Calculations on K<sub>2</sub>PdS<sub>2</sub> [Cmc2<sub>1</sub>, orthorhombic] with DFT (PBEsol) yield a calculated VBM–CBM gap of 1.13 eV.